InAlAsSb in R3m, (11-20)-oriented surface, 4.4 Å film
functional: DFT (PBE)
electron affinity: 3.7 eV

HfO2 in P4_2/nmc, (100)-oriented surface, 5.3 Å film
functional: DFT (PBEsol)
electron affinity: 2.1 eV
experiment: HfO2 (phase not stated): electron affinity 2.5 eV

BaCdPF in P4/nmm, (100)-oriented surface, 8.7 Å film
functional: DFT (PBE)
electron affinity: 2.5 eV

LiCuClBr in P3m1, (11-20)-oriented surface, 3.9 Å film
functional: DFT (PBEsol)
electron affinity: 2.6 eV

GeSi5 in I-4m2, (100)-oriented surface, 5.9 Å film, hydrogen-capped
functional: BLYP
electron affinity: 2.9 eV

chalcopyrite CuGaSe2, (110)-oriented surface, 4.0 Å film
functional: DFT (PBEsol)
electron affinity: 3.7 eV
experiment: CuGaSe2 (I-42d): electron affinity 4 eV

AuCu3O2 in R-3m, (0001)-oriented surface, 8.7 Å film
functional: WC
electron affinity: 5.2 eV

Sn3PtSe8 in C2/m, sheet, 2 layers
functional: DFT-LDA
electron affinity: 5.2 eV

BN in P-6m2, sheet, 4 layers
functional: rev-vdW-DF2
remark: doubtful
electron affinity: 1.7 eV
experiment: BN (cubic, F-43m): electron affinity -0.3 eV

InS, sheet
functional: DFT (PBEsol)
electron affinity: 4.5 eV

CdZn3O4 in P3m1, (11-20) surface, 8.2 Å film
functional: HSE06@PBE
electron affinity: 4.8 eV

ordered Sn0.5Si0.5O2 in I-4, (100)-oriented surface, 10.5 Å film
functional: PBE+D3(BJ)
electron affinity: 5.5 eV

Sn3MgO4, sheet
functional: r2SCAN meta-GGA
remark: doubtful
electron affinity: 1.9 eV

wurtzite InN in P63mc, (11-20) surface, 5.3 Å film
functional: PBE+D4
electron affinity: 4.8 eV
experiment: InN (P63mc): electron affinity 5.8 eV (approximate)

BaPSe3 in P2_1/c, (010)-oriented surface, 8.1 Å film
functional: DFT (PBEsol)
electron affinity: 4.2 eV

corundum-type In2O3 in R-3c, (0001)-oriented surface, 4.9 Å film
functional: DFT (PBE)
electron affinity: 4.5 eV
experiment: In2O3 (Ia-3): electron affinity 4.5 eV